crystal  symmetry  case  method  remark  smallest-magnitude principal value of the ¹⁷⁷Hf hyperfine tensor [MHz]  ¹⁷⁷Hf principal hyperfine coupling constant (middle by magnitude) [MHz]  principal component of A(¹⁷⁷Hf) with the largest absolute value [MHz]
monoclinic HfO2  P21/c  Be on Hf's site, charge -1, spin 1/2, about C1 symmetry, nucleus: Hf with 7 O at 2.03 to 2.24 Å, 2.24 Å from the atom with the most spin  HSE06 hybrid DFT  this charge is never the stable one; the isotropic part lacks core polarization  -9.84  -9.94  -12.0
ordered Hf<sub>0.5</sub>Zr<sub>0.5</sub>O<sub>2</sub>  Pc  Hf-site Si complexed with Zr-site La, polar orthorhombic phase, Hf and Zr in alternate (001) planes, charge 0, spin 1/2, about C1 symmetry, nucleus: Hf with 7 O at 1.99 to 2.25 Å, 1.99 Å from the atom with the most spin  HSE06 hybrid DFT  a lower, rearranged state exists; the isotropic part lacks core polarization  -22.0  -23.4  -24.8
HfSiO<sub>4</sub>  I4<sub>1</sub>/amd  O-site vacancy complexed with Hf-site La, charge -2, spin 1/2, about Cs symmetry, nucleus: Hf with 8 O at 2.09 to 2.35 Å, 3.54 Å from the atom with the most spin  HSE06 hybrid DFT  hardly checked against measurements for such a metal; the orbital term is left out, and may be large; the isotropic part lacks core polarization  9.88  10.8  11.0
hexagonal La<sub>2</sub>O<sub>3</sub>  P-3m1  La-site Y complexed with La-site Hf, charge 0, spin 1/2, about C1 symmetry, nucleus: Hf with 6 O at 2.10 to 2.16 Å, part of the defect, 3.78 Å from the atom with the most spin  HSE06 hybrid DFT  the isotropic part lacks core polarization  13.8  14.0  14.7
cubic Y2O3  Ia-3  Ca on Y's site next to Hf on Y's site, charge -1, spin 1/2, on the Y site with 6 O at a mean 2.28 Å and the Y site with 6 O at a mean 2.28 Å, about C1 symmetry, nucleus: Hf with 6 O at 2.06 to 2.20 Å, part of the defect, 3.53 Å from the atom with the most spin  HSE06 hybrid DFT  hardly checked against measurements for such a metal; the isotropic part lacks core polarization  9.80  10.0  10.3